Computed values

formula & symmetry & system & functional & electron affinity (EA) [eV] & lab value \\
\hline
YBr$_{3}$ (yttrium(III) bromide) & C2/m & two-dimensional crystal, 2-layer-thick film & HSE06@PBE & 2.99 & - \\
Ca2Cl3Br & P-6m2 & (11-20) surface, 7.1 Å film & PBE0@PBE & 1.45 & - \\
LiSbSe$_{2}$ & - & two-dimensional crystal & PBE+D3(BJ) & 4.39 & - \\
MgTiN2 & Pnma & (001) surface, 10.7 Å film & PBE+rVV10L & 2.89 & - \\
(10$\bar{1}$0) hexagonal diamond elemental silicon surface & P6$_{3}$/mmc & H-capped slab of thickness 10.0 Å & BLYP & 3.43 & - \\
(010) GeSiO$_{4}$ surface & Cmmm & 9.3 Å thick & DFT-PBE & 5.57 & - \\
(11$\bar{2}$0) rhombohedral LN surface & R3c & 10.3 Å thick & DFT-r2SCAN & 3.71 & LiNbO3 (R3c): electron affinity 1.5 eV \\
Li2TaNbO6 & R-3 & (11-20) surface, 5.2 Å film & WC & 3.09 & - \\